DFT results

formula	system	method	remark	most negative segregation energy among the sites, from the most stable site in bulk Mo (negative = attractive) [eV]
H-decorated Σ19 (116)/[1-10] STGB in BCC Mo	solute coverage 1.63 atoms/nm²	DFT-r2SCAN	this method missed its lab check	-0.98